Calculated properties

compound & case & functional & p-projected spin magnetization within the atom's PAW sphere [electrons] \\
\hline
baddeleyite-type HfO2 & C–Lu defect pair (C_O–Lu_Hf), charge +2, spin 1/2, on the O site with 3 Hf at a mean 2.08 Å, about C1 symmetry, nucleus: O with 4 Hf at 2.12 to 2.28 Å, 2.56 Å from the atom with the most spin & HSE06 & 0.010 \\